First-principles data

Task: estimate the DFT (PBEsol) result for a (111)-oriented surface of AlSc3 (space group No. 221) (5.1 Å film).
Answer: DOS within ~0.2 eV of E_F 1.645 states/eV per atom

Task: estimate the DFT (PBEsol) result for CoB (space group No. 62) (remark: doubtful).
Answer: DOS within ~0.2 eV of E_F 0.179 states/eV per atom

Q: What does DFT (PBE) give for a (010)-oriented surface of NbTa2N3 (space group No. 46) (4.5 Å film)?
A: The DOS within ~0.2 eV of E_F is 0.861 states/eV per atom.

Q: What does DFT-LDA give for 1T-TaS2?
A: The DOS within ~0.2 eV of E_F is 0.453 states/eV per atom and the average v_F is 5.750 10⁵ m/s.

Q: What does WC give for a (010)-oriented surface of orthorhombic NiGe (6.9 Å film)?
A: The DOS within ~0.2 eV of E_F is 0.468 states/eV per atom.

Task: estimate the DFT-LDA result for a (11-20)-oriented surface of AlBNSb (space group No. 160) (10.2 Å film).
Answer: DOS within ~0.2 eV of E_F 0.124 states/eV per atom

Q: What does DFT (PBEsol) give for a (110)-oriented surface of Al2CoIr (space group No. 225) (16.5 Å film)?
A: The DOS within ~0.2 eV of E_F is 0.368 states/eV per atom.

Q: What does DFT (PBEsol) give for a (100)-oriented surface of Mo2CSi (space group No. 31) (7.5 Å film)?
A: The DOS within ~0.2 eV of E_F is 0.751 states/eV per atom.

Q: What does DFT (PBEsol) give for the (110) surface of Ti2CN (space group P4/mmm) (10.6 Å film)?
A: The DOS within ~0.2 eV of E_F is 0.316 states/eV per atom.

Task: estimate the LDA+SOC result for the (111) surface of L12 ScPt3 (space group Pm-3m) (6.9 Å film).
Answer: DOS within ~0.2 eV of E_F 0.977 states/eV per atom

Task: estimate the DFT (PBEsol) result for a (010)-oriented surface of CuCa2 (space group No. 62) (6.2 Å film).
Answer: DOS within ~0.2 eV of E_F 0.657 states/eV per atom

Q: What does DFT-LDA give for a (010)-oriented surface of MoPt2-type Ni2V (8.9 Å film)?
A: The DOS within ~0.2 eV of E_F is 1.203 states/eV per atom.

Q: What does DFT (PBE) give for CrTiC2 (space group No. 166)?
A: The DOS within ~0.2 eV of E_F is 0.470 states/eV per atom and the average v_F is 2.930 10⁵ m/s.

Q: What does r2SCAN meta-GGA give for a (001)-oriented surface of TiN (8.4 Å film)?
A: The DOS within ~0.2 eV of E_F is 0.514 states/eV per atom.

Q: What does DFT (PBEsol) give for a (110)-oriented surface of Al2RhIr (space group No. 123) (6.3 Å film)?
A: The DOS within ~0.2 eV of E_F is 0.466 states/eV per atom.

Q: What does DFT (PBEsol) give for SnCuAuAg (space group No. 156)?
A: The DOS within ~0.2 eV of E_F is 0.383 states/eV per atom and the average v_F is 9.215 10⁵ m/s.